First-principles data

unsupported 5-cation-layer ZrO₂ (101) slab cleaved from the tetragonal P42/nmc phase, reference cell for hkl: 3.6 × 3.6 × 5.2 Å, O → NH substitutions per face: 4 per 45 Å²; r²SCAN+rVV10 (remark: not checked against measurements); surface stress component parallel to the 7.19 Å lattice vector (positive = tensile): 1.70 N/m; surface stress perpendicular to the 7.19 Å cell edge (tensile positive): 2.23 N/m; absolute shear surface stress along the 7.19 Å lattice vector: 0.12 N/m